Simulation summary

[r²SCAN] Rh₂PtSn₄ (10-14) (R-3m): work function Φ = 4.43 eV
[r²SCAN] RbMn₄O₈ (20-1) (C2/m): work function Φ = 4.10 eV
[r²SCAN] Ca₃Pd₆Bi₅ (123) (Immm): work function Φ = 3.92 eV
[r²SCAN] MgNiSi₂ (11-1) (P2₁/m), spin-restricted: work function Φ = 4.34 eV
[r²SCAN] Ag26ZnF27 (Fm-3m), (110) surface: work function Φ = 5.01 eV
[r²SCAN] Sc₅Ni₄Si₆ (012) (Immm), spin-restricted: work function Φ = 3.86 eV
[r²SCAN] hcp Hf (P63/mmc), (20-23) surface: work function Φ = 3.75 eV; vs expt.: Hf (P63/mmc): work function 3.9 eV (commercially pure, 0.2-3% Zr)
[PBEsol] Hf₆NiSb₂ (10-10) (P-62m), spin-restricted: work function Φ = 4.09 eV